compound	space group	system	functional	remark	lowest Γ-point phonon frequency excluding acoustic modes (imaginary reported as negative) [1/cm]
tetragonal Fr2SnCl4	I4/mmm	-	HISS	-	-94.51
tetragonal BaMnGe	P4/nmm	-3% biaxial strain parallel to (100)	r²SCAN	doubtful: this method may have relaxed the cell to another structure than the given one	62.91
trigonal CoPdNi2In	P3m1	-	r²SCAN	-	110.4
YZnSbO	P4/nmm	-	MACE-MPA-0 (machine-learned potential)	-	41.50
orthorhombic Sr2Au2ZnSi5	Amm2	+0.5% uniaxial deformation along [100]	r²SCAN	-	70.36
trigonal Mg2Hg4Se5Te	P3m1	-	PET-OMAD-S (machine-learned potential)	-	10.10
monoclinic Mg4Pt3AuGa2	C2	-	r²SCAN	-	49.71
GeSi6C	P3m1	on the lattice of SnSi6C	GGA-PBEsol	-	73.53
Cs2NaTa3O9	P-3m1	-	MACE-MPA-0+D3(BJ) (machine-learned potential)	-	-154.7
YHfPtPd	F-43m	-	HSE	-	16.87
tetragonal ZnNi2Ga	P4/mmm	-	HSE	doubtful: it relaxed to a cell whose proportions differ from the given one's by over 8%	149.9
tetragonal Sr10MgCd	I4/mmm	-	GGA-PBEsol	-	36.96